## Ba2BiNbO6 (space group R-3)
r2SCAN meta-GGA results
nearest neighbours (Nb–O): 2.00 Å
nearest neighbours (Bi–O): 2.34 Å
nearest neighbours (Ba–O): 2.73 Å

## Na2Pd3O4 (space group Immm, no. 71)
r2SCAN meta-GGA results
nearest neighbours (Pd–O): 2.04 Å
nearest neighbours (Na–O): 2.35 Å

## MoS2 (space group P-6m2)
r²SCAN+rVV10 results
nearest neighbours (Mo–S): 2.40 Å

## GaAlSe3 (space group Cc, no. 9)
r²SCAN+rVV10 results
nearest neighbours (Al–Se): 2.32 Å
nearest neighbours (Ga–Se): 2.34 Å

## LiTlHPO3 (space group C2, no. 5)
r²SCAN+rVV10 results
nearest neighbours (H–P): 1.42 Å
nearest neighbours (P–O): 1.53 Å
nearest neighbours (Li–O): 1.91 Å
nearest neighbours (Tl–O): 2.65 Å

## SiO2 (space group P6322, no. 182)
r2SCAN meta-GGA results
nearest neighbours (Si–O): 1.60 Å

## BaZn3V2O8(OH)2 (space group R-3m, no. 166)
r2SCAN meta-GGA results
nearest neighbours (O–H): 1.00 Å
nearest neighbours (V–O): 1.67 Å
nearest neighbours (Zn–O): 1.94 Å
nearest neighbours (Ba–O): 2.82 Å

## V4Mo2O13 (space group P1, no. 1)
r²SCAN+U results
nearest neighbours (V–O): 1.65 Å
nearest neighbours (Mo–O): 1.73 Å

## CsP4N7 (space group Pnma)
r2SCAN meta-GGA results
nearest neighbours (P–N): 1.57 Å
nearest neighbours (Cs–N): 3.02 Å

## double perovskite La2MnTiO6
r²SCAN+U results
nearest neighbours (Ti–O): 1.96 Å
nearest neighbours (Mn–O): 2.15 Å
nearest neighbours (La–O): 2.39 Å

## double perovskite LiBa2ReO6
r2SCAN meta-GGA results
nearest neighbours (Re–O): 1.88 Å
nearest neighbours (Li–O): 2.18 Å
nearest neighbours (Ba–O): 2.88 Å

## SrFeF6 (space group R-3m, no. 166)
r²SCAN+U results
nearest neighbours (Fe–F): 1.85 Å
nearest neighbours (Sr–F): 2.68 Å

## Ba2ScRuO6 (space group Fm-3m, no. 225)
r2SCAN meta-GGA results
nearest neighbours (Ru–O): 1.96 Å
nearest neighbours (Sc–O): 2.11 Å
nearest neighbours (Ba–O): 2.88 Å

## Ba2MgS3 (space group Pnma)
r²SCAN+rVV10 results
nearest neighbours (Mg–S): 2.43 Å
nearest neighbours (Ba–S): 3.10 Å

## Fe2P2O7 (space group P21/c)
r²SCAN+U results
nearest neighbours (P–O): 1.52 Å
nearest neighbours (Fe–O): 2.02 Å

## BaO2 (space group Pnma, no. 62)
r2SCAN meta-GGA results
nearest neighbours (O–O): 1.47 Å
nearest neighbours (Ba–O): 2.51 Å

## Mn2CoGa (space group Imm2, no. 44)
r2SCAN meta-GGA results
nearest neighbours (Co–Ga): 2.51 Å
nearest neighbours (Mn–Co): 2.53 Å
nearest neighbours (Mn–Mn): 2.58 Å

## Sr2ScRuO6 (space group Fm-3m, no. 225)
r2SCAN meta-GGA results
nearest neighbours (Ru–O): 1.93 Å
nearest neighbours (Sc–O): 2.06 Å
nearest neighbours (Sr–O): 2.82 Å

## Li3Cu2O4 (space group C2/m, no. 12)
r2SCAN meta-GGA results
nearest neighbours (Cu–O): 1.88 Å
nearest neighbours (Li–O): 1.88 Å

## CuFe2O2(PO4)2 (space group P21/c)
r²SCAN+U results
nearest neighbours (P–O): 1.52 Å
nearest neighbours (Cu–O): 1.82 Å
nearest neighbours (Fe–O): 1.91 Å

## CsLiPuSe3 (space group Cmcm, no. 63)
r²SCAN+rVV10 results
nearest neighbours (Li–Se): 2.52 Å
nearest neighbours (Pu–Se): 2.83 Å
nearest neighbours (Cs–Se): 3.61 Å

## SrTaO3 (space group P4/mbm, no. 127)
r2SCAN meta-GGA results
nearest neighbours (Ta–O): 2.02 Å
nearest neighbours (Sr–O): 2.71 Å

## cubic spinel Zn2GeO4 (space group Fd-3m, no. 227)
r2SCAN meta-GGA results
nearest neighbours (Ge–O): 1.78 Å
nearest neighbours (Zn–O): 2.09 Å

## TiAsTe (space group Immm, no. 71)
r2SCAN meta-GGA results
nearest neighbours (As–As): 2.60 Å
nearest neighbours (Ti–As): 2.70 Å
nearest neighbours (Ti–Te): 2.85 Å